DFT results

DD-PBE0 on HSE06 geometries predicts that a W–Sn defect pair (W_Hf–Sn_Hf) in monoclinic hafnium(IV) oxide [P21/c, No. 14] (charge 0, spin 1, about C1 symmetry, nucleus: Hf with 7 O at 2.04 to 2.25 Å, 3.41 Å from the atom with the most spin) has a net spin on the atom (in its Voronoi cell) of 0.003 electrons.

r2SCAN on HSE06 geometries gives a Nb–Hf defect pair (Nb_Zr–Hf_Zr) in monoclinic zirconium(IV) oxide (charge -1, spin 1, about C1 symmetry, nucleus: Hf with 7 O at 2.06 to 2.25 Å, part of the defect, 4.06 Å from the atom with the most spin) a net spin on the atom (in its Voronoi cell) of 0.006 electrons.

r2SCAN on HSE06 geometries gives a Ni-on-Si substitution (Ni_Si) in β-carborundum (3C polytype, charge +1, spin 1/2, about C3v symmetry, nucleus: C with 3 Si at 1.88 Å and 1 Ni at 1.93 Å, 1.93 Å from the atom with the most spin) a net spin on the atom (in its Voronoi cell) of 0.261 electrons.

HSE06 gives a Ge–Al defect pair (Ge_La–Al_La) in hexagonal lanthanum sesquioxide (charge 0, spin 1/2, about C1 symmetry, nucleus: La with 7 O at 2.34 to 2.76 Å, 3.8 Å from the atom with the most spin, mean of 2 alike) (remark: this charge is never the stable one) a net spin on the atom (in its Voronoi cell) of 0.005 electrons, a net p spin on the atom (in its PAW sphere) of 0.001 electrons, a net d spin on the atom (in its PAW sphere) of 0.003 electrons and a net f spin on the atom (in its PAW sphere) of 0.001 electrons.

PBEsol on HSE06 geometries gives a Li–Zn defect pair (Li_i–Zn_Si) in elemental silicon-I (charge 0, spin 1/2, about C1 symmetry, nucleus: Si with 4 Si at 2.35 to 2.36 Å, 3.81 Å from the atom with the most spin) (remark: probably depends on the cell's size) a net spin on the atom (in its Voronoi cell) of 0.017 electrons.

HSE06 gives a vacancy–S defect pair (V_Ga–S_P) in zinc-blende gallium monophosphide (charge -1, spin 1/2, about Cs symmetry, nucleus: Ga with 4 P at 2.34 to 2.38 Å, 2.34 Å from the atom with the most spin, mean of 2 alike) a net spin on the atom (in its Voronoi cell) of 0.004 electrons, a net s spin on the atom (in its PAW sphere) of -0.003 electrons, a net p spin on the atom (in its PAW sphere) of -0.002 electrons and a net d spin on the atom (in its PAW sphere) of 0.005 electrons.

r2SCAN on HSE06 geometries gives a Zn-on-Hf substitution (Zn_Hf) in zircon-type hafnium(IV) silicate (charge -1, spin 1/2, about Cs symmetry, nucleus: Hf with 8 O at 2.08 to 2.30 Å, 2.16 Å from the atom with the most spin) (remark: this charge is never the stable one) a net spin on the atom (in its Voronoi cell) of -0.010 electrons.

HSE06 predicts that a Ni-on-Si substitution (Ni_Si) in zinc-blende Si0.5Ge0.5 [F-43m, No. 216] (an ordered alloy, charge +1, spin 1/2, about C3v symmetry, nucleus: Ge with 1 Ni at 2.34 Å and 3 Si at 2.39 to 2.43 Å, 2.34 Å from the atom with the most spin, mean of 3 alike) (remark: sensitive to the k-mesh) has a net spin on the atom (in its Voronoi cell) of 0.021 electrons, a net s spin on the atom (in its PAW sphere) of 0.003 electrons, a net p spin on the atom (in its PAW sphere) of -0.001 electrons and a net d spin on the atom (in its PAW sphere) of 0.002 electrons.

HSE06 predicts that a N–Al defect pair (N_O–Al_Hf) in ordered Hf0.5Zr0.5O2 [Pc, No. 7] (polar orthorhombic phase, Hf and Zr in alternate (001) planes, charge -1, spin 1/2, on the O site with 2 Hf and 1 Zr at a mean 2.11 Å, about C1 symmetry, nucleus: Hf with 6 O at 2.02 to 2.32 Å and 1 N at 2.23 Å, 2.23 Å from the atom with the most spin) (remark: this charge is never the stable one) has a net spin on the atom (in its Voronoi cell) of -0.006 electrons, a net s spin on the atom (in its PAW sphere) of -0.001 electrons and a net d spin on the atom (in its PAW sphere) of -0.008 electrons.

DD-PBE0 on HSE06 geometries predicts that Si on As's site next to a vacancy of Ga in zinc-blende GaAs [F-43m] (charge -1, spin 1/2, about Cs symmetry, nucleus: Ga with 4 As at 2.45 to 2.48 Å, 6.04 Å from the atom with the most spin, mean of 2 alike) (remark: this charge is never the stable one) has a net spin on the atom (in its Voronoi cell) of 0.017 electrons.

HSE06 predicts that a Zn–Ga defect pair (Zn_Sn–Ga_Sn) in rutile tin(IV) oxide (charge -2, spin 1/2, about Cs symmetry, nucleus: Sn with 6 O at 2.06 to 2.07 Å, 4.82 Å from the atom with the most spin, mean of 2 alike) has a net spin on the atom (in its Voronoi cell) of 0.000 electrons.

HSE06 predicts that Ru on Ge's site in diamond-cubic Ge [Fd-3m] (at the measured lattice, charge -1, spin 1/2, about C3v symmetry, nucleus: Ge with 4 Ge at 2.44 to 2.45 Å, 8.08 Å from the atom with the most spin, mean of 3 alike) (remark: sensitive to the k-mesh) has a net spin on the atom (in its Voronoi cell) of 0.008 electrons, a net s spin on the atom (in its PAW sphere) of 0.003 electrons and a net p spin on the atom (in its PAW sphere) of 0.002 electrons.